{"compound": "ordered AlSb0.5As0.5", "space_group": "#115", "system": "palladium in an interstitial position (Pd_i), chemically ordered alloy", "method": "DFT-HSE06", "d_min(Pd–Al), q = +1 [Å]": 2.64, "d_min(Pd–Al), q = 0 [Å]": 2.50}
{"compound": "amorphous In-Ga oxide (In:Ga = 1:5)", "system": "O atom (bonded to 3 Ga; 2.57 Å from the defect) at an O vacancy holding one H (charge -1; as H on metal; the missing O was bonded to 3 Ga; nearest metals Ga at 1.7 Å, Ga at 1.8 Å, Ga at 2.2 Å, In at 3.2 Å and Ga at 3.4 Å)", "method": "DFT-r2SCAN", "remark": "not checked against measurements; a learned potential made the glass; metals trap two of the electrons, and in HSE06 such forms are almost never as stable as charge +1; without the cell's charged background, about 0.2 eV higher per unit of positive charge; with the core hole its sign may differ", "initial-state O 1s core-level binding energy shift relative to the O average in the defect-free film [eV]": 0.14, "change in the atom's initial-state O 1s binding energy on introducing the defect [eV]": -0.01}
{"compound": "bare Nb(110) following iodine adsorption, 9.8 × 10¹⁴ cm⁻² I added", "system": "reaction 1/2 I2(g) → I(surface), surface unit cell of 0.92 nm²", "method": "rev-vdW-DF2//r2SCAN+rVV10", "remark": "r2SCAN+rVV10 missed its lab check; a rebuilt layer, which a real surface needn't reach", "coverage-averaged reaction energy, 0 → this coverage [eV]": -1.96, "mean reaction energy between 6.5 nm⁻² and this coverage [eV]": -0.56}
{"compound": "Si0.5Ge0.5(100) (2×1) reconstruction with one Cl on each atom of the dimers", "system": "etch step Cl(g) → Cl (on its neighbour Si), with none of the surface's bonds parted (the first reaction of Cl• near the Ge-Si back bond of (*Si)2(*SiCl)GeCl), near the site: one Si atom starts bonded to Si at 2.35, Ge at 2.38, Ge at 2.40, Ge at 2.40 Å, 1.22 nm² cell", "method": "r2SCAN+rVV10", "remark": "its electronic state is in doubt; one random arrangement of the alloy; the etchant has already bound at the start; the saddle may be that of another motion", "change in activation energy on including zero-point energy, with the barrier taken from the path's initial configuration [eV]": -0.01}
{"compound": "amorphous multicomponent oxide with In, Ga and Zn cations in a mole ratio of 10:1:1", "system": "O atom (bonded to 3 In and 1 Zn; 2.44 Å from the defect) at an O vacancy (charge +2; the missing O was bonded to 3 In and 1 Zn; nearest metals In at 2.0 Å, Zn at 2.2 Å, In at 2.2 Å, In at 2.9 Å and Zn at 3.1 Å)", "method": "HSE06 on r2SCAN geometries", "remark": "such values missed their lab check; a learned potential made the glass; includes a lasting rearrangement of the glass", "¹⁷O quadrupolar coupling constant C_Q [MHz]": -2.67}
{"compound": "zinc-blende GaAs", "space_group": "F-43m", "system": "Ga on As's site next to Si on As's site, charge -1, Cs symmetry, local vibrational mode: the 2nd highest of 3", "method": "DFT-r2SCAN", "remark": "the structure may be metastable in r2SCAN", "proportion of the vibrational mode's kinetic energy localised on the silicon of the defect": 0.79, "kinetic energy fraction of the mode localized on the larger contributor of the 2 Ga neighbors at 2.38 Å from the defect Si": 0.07, "squared amplitude of the normalised mass-weighted eigenvector on a Ga atom 2.38 Å from the defect Si, smaller of 2 such values": 0.07, "kinetic energy fraction of the mode localized on a Ga neighbor at 2.41 Å from the defect Si": 0.04, "kinetic energy fraction of the mode localized on a Ga neighbor at 2.43 Å from the defect Si": 0.02, "vibration angle of the defect's Si atom from a ⟨100⟩ direction [degrees]": 6}
{"compound": "amorphous In-Ga oxide (In:Ga = 1:2)", "system": "O atom (bonded to 1 In and 2 Ga at 1.85 to 2.10 Å) (the lower in coupling of 2 such), defect-free, quenched sample 7", "method": "LAK on r2SCAN geometries", "remark": "such values missed their lab check; a learned potential made the glass", "¹⁷O quadrupolar coupling constant C_Q [MHz]": 4.89}
{"compound": "regular Hf-O bond near the o-Hf0.5Zr0.5O2(100)/a-Al2O3 interface", "system": "0.0 Å into the amorphous Al2O3 from interface 1, total charge 0, reaction: among the atoms of Hf-O + H2O, a step that breaks Al-O, Al-O, Al-O and O-H and forms Zr-O, Hf-O, Al-O, Al-O, Al-O and O-H", "method": "HISS", "remark": "one path at one site in one model; a more direct path may be much lower; more than one step, with one saddle converged; not checked against measurements", "apparent reaction barrier measured from the isolated neutral site and gaseous H2O [eV]": 1.08}
{"compound": "SiH3N(CH3)2 adsorbed on Si-terminated tetragonal MoSi2(112) precovered with 8.1 CO per nm²", "system": "1.24 nm² cell", "method": "r2SCAN+rVV10//rev-vdW-DF2", "remark": "the same calculation in rev-vdW-DF2 missed its lab check on clean surfaces; the surface itself rearranges; the layer rearranges into a lower form than its reference; the layer has a lower arrangement that the search missed; may include a further rebuilding of the surface", "adsorption energy (negative values indicate binding) [eV]": -0.41}
{"compound": "C", "space_group": "Fd-3m", "system": "Ni on C's site, charge +1, spin 1/2, about C2v symmetry, nucleus: C with 4 C at 1.47 to 1.55 Å, 2.59 Å from the atom with the most spin, mean of 2 alike", "method": "PBEsol on HSE06 geometries", "isotropic HFCC for ¹³C [MHz]": -2.20, "dipolar part of the ¹³C hyperfine interaction, (A∥ − A_iso)/2 [MHz]": 2.47, "integrated spin magnetization in the atom's Voronoi volume [electrons]": 0.018}
{"compound": "P-doped ZnO (P63mc, 6.25% of Zn sites substituted, 2.6×10²¹ cm⁻³)", "system": "periodic array of neutral dopants, at the undoped r2SCAN lattice, site symmetry m", "method": "DFT-r2SCAN", "remark": "the same calculation in HSE06 missed its lab check", "SOC-induced change in the optical effective mass (undoped host, rigid-band approximation, same electron concentration) [%]": 0.0}
{"compound": "amorphous Ga-Zn oxide (Ga:Zn = 1:1)", "system": "Ga atom (neighbours O at 1.86, 1.88 and 1.92 Å; nearest metal Zn at 2.77 Å; 1.89 Å from the defect) with the most spin in its sphere at an O vacancy holding one H (charge 0; as H on metal; the missing O was bonded to 1 Ga and 2 Zn; nearest metals Zn at 1.6 Å, Ga at 1.9 Å, Zn at 1.9 Å, Ga at 3.3 Å and Ga at 3.4 Å)", "method": "HSE06 on r2SCAN geometries", "remark": "a learned potential made the glass; this form is never the stable one in HSE06", "s contribution to the local spin moment in the PAW sphere [electrons]": 0.165, "spin-up minus spin-down p occupancy of the atom's PAW sphere [electrons]": 0.116, "d-orbital spin population in the atom's PAW sphere [electrons]": 0.007}
{"compound": "surface-fluorinated wurtzite ZnO(10-10), θ(F) = 11.9 nm⁻²", "system": "ligand transfer F* + Al(CH3)2(OCH3) → OCH3* + AlF(CH3)2, which hands OCH3 to a top Zn atom (originally bonded to 4 F and 1 O), surface unit cell of 1.34 nm²", "method": "rev-vdW-DF2//r2SCAN+rVV10", "remark": "r2SCAN+rVV10 missed its lab check on barriers; a higher saddle may lie on the way; a lower path may exist; the surface is metastable, as it has a lower form", "reaction barrier with respect to the adsorbed reactant [eV]": 1.64, "ETS − E_separated reactants [eV]": -0.44}
{"compound": "Ge(110), with one F on each top Ge atom", "system": "etch step F(g) → F (on the site's own Ge), with the surface's Ge-Ge parted (the first reaction of F• near the Ge-Ge back bond of (*Ge)(*GeF)GeF2; once the site has reacted with 1 F2), 1.36 nm² cell", "method": "HSE06-D3(BJ)//r2SCAN+rVV10 with a ωB97M-V cluster correction", "remark": "not checked against measurements", "E(product) − E(separated reactants) [eV]": -3.22}
{"compound": "Zr3Al", "space_group": "#221", "system": "random vacancies on the Al sublattice, 5.8 defects per 100 lattice sites, i.e. 23% of the Al sublattice", "method": "DFT-PBEsol", "ρ [g/cm^3]": 6.10, "ΔV/V0 vs. the defect-free crystal with equal site count (uncertainty ≥ 0.5 percentage points) [%]": -1.2}
{"compound": "amorphous-phase Al2O3, θ(F) = 7.2 nm⁻²", "system": "ligand transfer F* + Zn(C2H5)2 → C2H5* + ZnF(C2H5), which hands C2H5 to a top Al atom (originally bonded to 2 O and 2 F), surface unit cell of 1.11 nm²", "method": "RPBE//r2SCAN+rVV10", "remark": "r2SCAN+rVV10 missed its lab check on barriers; one patch of a glass that a learned potential made; the surface is metastable, as it has a lower form", "reaction barrier with respect to the adsorbed reactant [eV]": 0.25, "ETS − E_separated reactants [eV]": 0.64, "Ea,rev (from the adsorbed products) [eV]": 0.22}
{"compound": "step in which adsorbed Al(CH3)2Cl2 and adsorbed RuCl3 react to give adsorbed Ru(CH3)Cl3 and adsorbed Al(CH3)Cl2 on Al/Ru-terminated RuAl(110)", "method": "RPBE//rev-vdW-DF2", "remark": "this method puts whole depositions too far uphill; a bond is so stretched that an adsorbate may be little more than its pieces", "reaction energy for separately adsorbed reactants and products [eV]": -1.16}
{"compound": "amorphous Al2O3 capacitor with TaN(001) electrodes and 4.8 excess O atoms per nm²", "system": "O atom (bonded to 1 Ta at 1.86 Å and 1 Al at 1.91 Å with an angle of 109°; bonded to the added Ta; 4.1 Å into the amorphous Al2O3 from the electrode's outer plane) at Ta on Al's site (2.4 Å into the amorphous Al2O3 from the electrode's outer plane) in a stack", "method": "PBEsol ΔSCF on r2SCAN geometries", "remark": "atoms' shifts narrowly missed their lab check; one small model of the interface; the stack has a lower, rebuilt form; the oxide's binding energies are probably too high", "Fermi-level-referenced O 1s binding energy (calibrated with one measured line) [eV]": 531.12}
{"compound": "gas-phase reaction CH2CCHCHCHCCH → CHCCHCCHCCH + H2", "method": "ωB97M(2)//PBE0-D3(BJ)", "remark": "the same calculation in ωB97M-V missed its lab check on main-group barriers", "enthalpy of activation at 298 K for a single step [kJ mol⁻¹]": 365.8}
{"compound": "tetragonal rutile SnO2", "system": "zinc–zinc complex (Zn_Sn–Zn_Sn), charge -3, spin 1/2, about Cs symmetry, nucleus: Zn with 6 O at 2.01 to 2.15 Å, part of the defect, 2.15 Å from the atom with the most spin", "method": "DD-PBE0 on HSE06 geometries", "eQV_zz/h (⁶⁷Zn) [MHz]": 8.81, "integrated spin magnetization in the atom's Voronoi volume [electrons]": -0.002}
{"compound": "dissociation of adsorbed Si2Cl6 into 2 adsorbed SiCl3 on the Si-terminated Mo3Si(110) surface precovered with 8.9 Si per nm²", "system": "1.35 nm² surface supercell", "method": "optB88-vdW//rev-vdW-DF2", "remark": "the same calculation in rev-vdW-DF2 missed its lab check on clean surfaces' barriers; the path may rise further; only an estimate, as no saddle converged", "reaction barrier measured from the adsorbed reactant [eV]": 0.77, "ETS − E(gas-phase reactant) [eV]": -0.01}
{"compound": "C-type Y2O3", "system": "calcium–silicon complex (Ca_Y–Si_Y), charge 0, C1 symmetry, local vibrational mode: the highest of 4, mainly a stretch of O-Si", "method": "RPBE at r2SCAN's lattice", "remark": "its lab check passed, but had no case like this", "wave number within the harmonic approximation [cm^-1]": 781}
{"compound": "amorphous In-Ga-Zn oxide (In:Ga:Zn = 5:1:3)", "system": "24 Zn atoms, defect-free, quenched sample 6", "method": "LAK on r2SCAN geometries", "remark": "such values missed their lab check; a learned potential made the glass", "average absolute nuclear quadrupole coupling constant C_Q of ⁶⁷Zn across all sites [MHz]": 20.0, "mean absolute value of C_Q (e²qQ/h) for ⁶⁷Zn in the 16 ZnO4 polyhedra [MHz]": 22.5, "mean absolute value of C_Q (e²qQ/h) for ⁶⁷Zn in the 8 ZnO5 polyhedra [MHz]": 14.9}
{"compound": "0.5 ML O(3-fold hollow)/W(110)-(2×1)", "system": "surface W atom (bonded to O and 10 W, and to 2 O of the adsorbate; 1.1 Å below the adsorbate-free surface's top heavy atom) beside reacted RuO4 (split into O2Ru (on W) and 2 × O (on W)), adsorbed at a surface density of 0.88 × 10¹⁴ per cm²", "method": "PBEsol ΔSCF on r2SCAN+rVV10 geometries", "remark": "its lab check passed, but had no case like this; other products may be lower", "W 4f7/2 core-level binding energy relative to EF (calibrated against one experimental peak) [eV]": 31.90, "ΔBE(W 4f7/2) vs. the substrate peak [eV]": 0.50}
{"compound": "α-cristobalite SiO2(101) surface with 4.9 single silanol groups per nm²", "system": "band of the antisymmetric Hf-Cl stretch of Cl bonded to Hf (one mode per cell) at the reacting site before the step O-HfCl3* + MeOH → O-HfCl2(OMe)* + HCl (earlier: HfCl4 binds at O-H and loses Cl as HCl), 1.6 nm² supercell", "method": "rev-vdW-DF2", "remark": "such values missed their lab check in r2SCAN+rVV10; less sure, as it couples to atoms that were held", "wave number (harmonic) [cm^-1]": 347}
{"compound": "wurtzite BeO with Zn on 33.3% of the cation sites", "system": "stress-free, one quasi-random Be32Zn16O48 cell, lowest unconstrained path found for polarization reversal in 48 formula units", "method": "r2SCAN+rVV10", "volume per cation at the transition state [Å³]": 16.87, "c/a ratio at the transition state": 1.646, "computed bandgap energy (at the transition state) [eV]": 3.58}
{"compound": "Ru36W54N10 (amorphous)", "system": "melt-quench model", "method": "DFT-PBEsol", "remark": "a learned potential made the glass", "typical dNN(N–N) [Å]": 3.06, "characteristic distance from N to its nearest Ru neighbour [Å]": 2.10, "characteristic distance from N to its nearest W neighbour [Å]": 2.03, "typical dNN(Ru–Ru) [Å]": 2.61, "characteristic distance from Ru to its nearest W neighbour [Å]": 2.55, "typical dNN(W–W) [Å]": 2.67}
{"compound": "Ge(C6H4O2)2(OH)(H2O)⁻ (aq)", "system": "octahedral, singlet, ligand bound by 4 phenolic O; ligand, in any protonation state: catecholate", "method": "B3LYP-D4/C-PCM with no outer waters", "length of the O–H bond to the most positive H atom [Å]": 0.972, "ZPVE [kJ mol⁻¹]": 560.2, "CN of Ge": 6}
{"compound": "(110) facet of CuCl", "system": "ligand transfer Cl* + Al(CH3)3 → CH3* + AlCl(CH3)2, which hands CH3 to a top Cu atom (originally bonded to 3 Cl), surface unit cell of 1.60 nm²", "method": "r2SCAN+rVV10", "remark": "this method missed its lab check on barriers; no saddle was found; the product has a lower form; the whole slab distorted, so it may not be the real surface", "reaction barrier with respect to the adsorbed reactant [eV]": 1.42}
{"compound": "inward diffusion of F at the Ni/Si-terminated NiSi(010) surface", "system": "axes b < a < c, 1.7 F atoms/nm², from its most stable site up to 2.15 Å deep to that 2.15 to 4.3 Å deep", "method": "RPBE on rescaled rev-vdW-DF2 geometries", "remark": "not checked against measurements; metastable, as a structure with a displaced host atom lies lower; a lower route may have been missed; the saddle leads to a state with a displaced host atom; not the effective barrier, as the route passes a lower minimum that would trap the atom", "ETS − EIS without zero-point energy [eV]": 0.68}
{"compound": "otherwise H-covered Si(110)", "system": "band of the Si-H stretch of SiH bonded to three Si (2 modes per cell) beside the reacting site before the step SiH2Cl2(g) → SiH2Cl* + Cl* (at two bonded surface atoms (bare Ge and bare Ge)), 1.3 nm² cell", "method": "rev-vdW-DF2", "remark": "not checked against measurements", "infrared band strength per cell for out-of-plane polarisation [km/mol]": 25}
{"compound": "interstitial O near the a-HfO2/a-InGaZnO4 interface", "system": "0.8 Å into the amorphous InGaZnO4 from interface 2, bonded to 1 Hf + 1 In + 1 O at charge +1, bonded to 1 Ga + 2 Hf at charge -2", "method": "HISS", "remark": "one site in one model; includes a wider rearrangement of the stack; the defect moves or rebonds away from this site; its depth differs with its charge; the same calculation in HSE06 missed its lab check", "spacing of the (q/q−1) and (q+1/q) charge transition levels, U_eff = ε(q/q−1) − ε(q+1/q), at q = 0 [eV]": 2.13}